[RPBE//rev-vdW-DF2] Al2Pt (Fm-3m, #225), (100) face, outer planes as cut: Pt/Al2/Pt/Al2 at depths of 0.0/1.5/3.0/4.4 Å (remark: not checked against measurements): work function = 4.26 eV